Calculated properties

Calculations on CaAl in #59 with r²SCAN yield a cell volume per atom of 26.1 Å3/atom.

Calculations on ZnGa3ON3 in P1 with r²SCAN yield a cell volume per atom of 11.6 Å3/atom.